{"formula": "tetragonal LiO4RbW", "sg": "#82", "xc": "an optimally tuned hybrid with spin-orbit coupling", "computed VBM–CBM gap [eV]": 8.26}
{"formula": "tetragonal Ca2Cu", "sg": "#139", "xc": "r2SCAN meta-GGA", "computed VBM–CBM gap [eV]": 0.00}
{"formula": "hexagonal CdKSb", "sg": "#194", "xc": "HSE06 hybrid DFT", "computed VBM–CBM gap [eV]": 0.76}
{"formula": "cubic B2BaH8", "sg": "#225", "xc": "HSE06 hybrid DFT", "computed VBM–CBM gap [eV]": 6.11}
{"formula": "monoclinic Si2ON2 (disilicon dinitride oxide)", "sg": "#9", "xc": "HSE06 hybrid DFT", "computed VBM–CBM gap [eV]": 6.61}
{"formula": "Pb4SCl6", "sg": "Imm2", "xc": "DD-RSH-CAM with spin-orbit coupling", "computed VBM–CBM gap [eV]": 3.23, "experiment": "optical gap = 2.5 eV (Pb4SeBr6 type, reflection spectra)"}
{"formula": "rhombohedral BiLi3Te3", "sg": "#161", "xc": "r2SCAN+rVV10", "computed VBM–CBM gap [eV]": 1.61}
{"formula": "cubic AlCaH6Na", "sg": "#216", "xc": "HSE06 hybrid DFT", "computed VBM–CBM gap [eV]": 3.21}